DFT results

At the HSE06 level, P hopping along Si⁰-Si²⁺-O at a Si(001)/SiO2 interface, model A (entry 9: Si-Si 2.36 Å, Si-O-Si 138°) shows a reaction energy of the hop of -0.430 eV.
According to HSE06 (VASP, on relaxed structures, arrangements: 3), the As hop via Si2+–O–Si3+ (rough Si(001)/SiO2 interface, crossing 30, θ(Si–O–Si) = 171°, ε = +6.0%) has a reaction energy of the hop of 0.000 eV.
According to HSE06 (CP2K, on relaxed structures, arrangements: 3, mesh: 1, relaxer: hse06), the Si⁰–Si²⁺–O diffusion pathway for boron at the interface between (001) silicon and SiO2 (model A, entry 34: Si–Si = 2.38 Å, Si–O–Si = 142°) has a reaction energy of the hop of -0.160 eV.
At the r2SCAN (VASP, relaxed, arrangements: 6) level, Te jump in a-SiO2 (model C, path O–Si⁴⁺–O, site 38, θ(Si–O–Si) = 127°, 138°) shows a reaction energy of the hop of -1.97 eV.
According to HSE06 (CP2K, on relaxed structures), the Si(110)/SiO2 interface (model C) with an atom of antimony migrating along Si³⁺–O–Si⁴⁺ (bridge 5, bridging angle 132°) has a reaction energy of the hop of 0.100 eV.
According to r2SCAN (VASP, on a learned potential's structure, mesh: 2, spin orbit: False), Ge hopping along B(for Si⁰)-Si³⁺-O at a Si(001)/SiO2 interface, model A (entry 25: Si-Si 2.34 Å, Si-O-Si 140°) has a reaction energy of the hop of -0.450 eV.
According to HSE06 (VASP, on a learned potential's structure, mesh: 2), the Si⁰–Si²⁺–O diffusion pathway for selenium at the interface between (001) silicon and SiO2 (model A, entry 30: Si–Si = 2.39 Å, Si–O–Si = 141°) has a reaction energy of the hop of 0.960 eV.
According to r2SCAN (VASP, on a learned potential's structure, mesh: 2), Ge hopping along O-Si⁴⁺-O at a Si(110)/SiO2 interface, model D (around 28: Si-O-Si 158° and 135°) has a reaction energy of the hop of -0.830 eV.